Calculated properties

crystal; theory; remark; result
Ta/Mo(110) surface alloy with 0.25 ML Ta in the top layer; r2SCAN+rVV10; the added element's arrangement is assumed; "εd (surface-layer Mo, EF = 0) -0.10 eV; εd (surface-layer Ta, EF = 0) 0.83 eV"
pseudomorphic 2 ML Mo/Ta(110); r2SCAN+rVV10; the added element's arrangement is assumed; εd (surface-layer Mo, EF = 0) -0.05 eV